First-principles data

r²SCAN predicts that CaNi₂AsP [I4mm] (remark: metallic, and in good metals electrons carry most of the heat) has a Pugh's ratio B/G of 1.66, a longitudinal sound velocity of 5.71 km/s, a shear sound velocity of 3.30 km/s, a Debye-averaged speed of sound of 3.67 km/s, a θ_Debye of 441 K and a minimum lattice thermal conductivity of 1.1 W/m·K. r²SCAN predicts that Zr₈Pd₃Zn [P4/mmm] (remark: metallic, and in good metals electrons carry most of the heat) has a Pugh's ratio B/G of 2.43, a longitudinal sound velocity of 4.96 km/s, a shear sound velocity of 2.56 km/s, a Debye-averaged speed of sound of 2.87 km/s, a θ_Debye of 314 K and a minimum lattice thermal conductivity of 0.76 W/m·K. r²SCAN predicts that PuGe₂ [I4₁/amd] (remark: metallic, and in good metals electrons carry most of the heat) has a Pugh's ratio B/G of 2.17, a longitudinal sound velocity of 3.31 km/s, a shear sound velocity of 1.77 km/s, a Debye-averaged speed of sound of 1.98 km/s, a θ_Debye of 210 K and a minimum lattice thermal conductivity of 0.49 W/m·K. r²SCAN predicts that Ca2Pd3O8 [R-3m] has a Pugh's ratio B/G of 2.72, a longitudinal sound velocity of 6.05 km/s, a shear sound velocity of 3.00 km/s, a Debye-averaged speed of sound of 3.37 km/s, a θ_Debye of 428 K and a minimum lattice thermal conductivity of 1.2 W/m·K. r²SCAN gives Mg₆GaSn₂ [Immm] (remark: metallic, and in good metals electrons carry most of the heat) a Pugh's ratio B/G of 1.51, a longitudinal sound velocity of 5.03 km/s, a shear sound velocity of 2.99 km/s, a Debye-averaged speed of sound of 3.31 km/s, a θ_Debye of 338 K and a minimum lattice thermal conductivity of 0.72 W/m·K. r²SCAN gives CaAu₂Zn₃ [P6/mmm] (remark: metallic, and in good metals electrons carry most of the heat) a Pugh's ratio B/G of 2.52, a longitudinal sound velocity of 3.82 km/s, a shear sound velocity of 1.95 km/s, a Debye-averaged speed of sound of 2.18 km/s, a θ_Debye of 246 K and a minimum lattice thermal conductivity of 0.62 W/m·K. r²SCAN gives TiS [I41md] a Pugh's ratio B/G of 1.37, a longitudinal sound velocity of 8.13 km/s, a shear sound velocity of 4.94 km/s, a Debye-averaged speed of sound of 5.46 km/s, a θ_Debye of 662 K and a minimum lattice thermal conductivity of 1.7 W/m·K. r²SCAN predicts that PdAg₅Au₄ [P4/mmm] (remark: metallic, and in good metals electrons carry most of the heat) has a Pugh's ratio B/G of 4.31, a longitudinal sound velocity of 3.50 km/s, a shear sound velocity of 1.47 km/s, a Debye-averaged speed of sound of 1.67 km/s, a θ_Debye of 193 K and a minimum lattice thermal conductivity of 0.54 W/m·K.